Calculated properties

Formula, Space group, experimental value, Theory, Heat of formation [eV/atom]
Ta2NiRu, Fm-3m, -, r2SCAN, -0.2
RuFe₄KO₈, "P3̄1m, #162", -, r2SCAN+U, -1.6
Co3TiO5, C2, -, r2SCAN+U, -1.8
SrS2, I4/mcm, -, r2SCAN, -1.6
P8S19, R3, -, r2SCAN+D4, 0.0
Pt₁₃Pd₂U₂Th₃, "P4/mmm, #123", -, r2SCAN+rVV10, -1.0
Pb2V5O8(PO4)3, P1, -, r2SCAN+U, -2.3
NiFeY, "Imma, #74", -, r2SCAN, -0.2
Li₂BeH₄ (lithium tetrahydroberyllate), "P4̄2c, #112", -, r2SCAN, -0.3
IrTe₆Cl₃, "R3̄c, #167", -, r2SCAN+rVV10, -0.5
beta-chromium phosphate, -, -, r2SCAN+U, -2.5
CuCl₂ (copper(II) chloride), "C2/c, #15", CuCl2 (C2/m): formation enthalpy = -218 kJ/mol (298 K), r2SCAN+rVV10, -0.8
MgK₄Sb₂, "R3̄m, #166", -, HSE06, -0.5
Hg₅Na₁₃, "P3̄m1, #164", -, PBE, -0.2
HBO, "Pca2₁, #29", B3O3H3 (boroxin): formation enthalpy = -1262 kJ/mol (298 K), r2SCAN, -1.4
Ag₂XeF₆, "Cmce, #64", -, r2SCAN, -1.1
Zr₂LuN₂, "R3̄m, #166", -, r2SCAN, -1.6
Cr2RhO4, Fd-3m, -, r2SCAN, -1.8
Zn2P2S6, R-3, -, r2SCANh, -0.5
V3B2O8, C2/m, -, PBE, -2.2
Ag2Bi6Te5S5, Pm, -, PBE, -0.2
CrNiF₆, "P3̄1c, #163", -, r2SCAN+U, -2.5
MnCoS₂, "P3m1, #156", -, r2SCAN, -0.8
NiSc₂Ge, "Amm2, #38", -, PBE, -0.7
KMg(CO3)(HCO3)·H2O, P21, -, PBE0, -1.6
W₂Li₂P₃Cl, "P6₃/mmc, #194", -, r2SCAN, -0.9
ordered Hf₀.₇₅Zr₀.₂₅N, "Pm3̄m, #221", -, r2SCAN, -1.9
CdNaCsTe₂, "P3m1, #156", -, HSEsol, -0.9
Zn₂BaP₂, "Pnma, #62", -, PBE, -0.7
HfYO₃F, "Fd3̄m, #227", -, r2SCANh, -3.9
MnIBr, "Pmn2₁, #31", -, r2SCAN, -1.0
BiPtS, C2/c, -, r2SCAN+rVV10, -0.2